First-principles data

[PBEsol] YInGaN3 (space group P21), (001) facet, 10.6 Å film: E_surf = 1.47 J/m^2
[r²SCAN+rVV10] GeAs2Te4 (space group R-3m), sheet, 1 layer: cleavage energy Ecl = 0.34 J/m^2
[SCAN+rVV10] LaCu10In (space group Pmmm), neutral vacant copper site (site 1 of 5), 24-atom cell: average DOS within approximately ±0.4 eV of the Fermi level = 0.391 states/eV per atom
[r2SCAN] HfPtPd2 (space group P4/mmm), neutral hafnium antisite on the platinum site, 32-atom cell: mean outward NN displacement Δr around the defect = 0.037 Å, largest host-atom relaxation distance = 0.135 Å